First-principles data

Q: What does DFT (LDA) give for Heusler MnRh2Si?
A: The net magnetic moment is 1.11 μB per atom.

Q: What does DFT (LDA) give for ordered MnRu2Sb0.5As0.5 (P4/mmm)?
A: The net magnetic moment is 0.98 μB per atom.

Q: What does DFT-PBEsol give for MnCrCo2Ge2 (C2/m)?
A: The net magnetic moment is 0.87 μB per atom.

Q: What does DFT-HSE06 give for the (100) TiCrN surface (P4/nmm) (4.4 Å film) (remark: doubtful: the run may have ended in a false, metastable or unconverged electronic or spin state)?
A: The net magnetic moment is 0.32 μB per atom.

Q: What does PBEsol+SOC give for Sr2CuP2O8 (C2/m) (remark: not the ground state)?
A: The net magnetic moment is 0.08 μB per atom.

Q: What does DFT (LDA) give for the (001) Ir6CoGa5 surface (Immm) (19.1 Å film)?
A: The net magnetic moment is 0.18 μB per atom.

Task: estimate the optPBE-vdW result for Ir2Co (C2/m).
Answer: net magnetic moment 0.57 μB per atom

Q: What does HLE17 give for the (110) surface of VIrAl2 (Fm-3m) (8.5 Å film)?
A: The net magnetic moment is 0.81 μB per atom.